First-principles data

Formula	Symmetry	Case	Functional	Remark	net magnetic moment μ [μ_B/atom]
Mn3IrCu2Al6	P2/m, No. 10	at 4.5 GPa	PBE	-	0.50
MnCoSn2	Fm-3m	-2.4% biaxial strain in the (111) plane	PBEsol	not the ground state	0.06
FeIrPd2	Fm-3m	-	BLYP	-	0.89
ScBiFe2O6	R3, No. 146	+4.5% biaxial strain in the (0001) plane	PBE	doubtful: the run may have ended in a false, metastable or unconverged electronic or spin state	0.98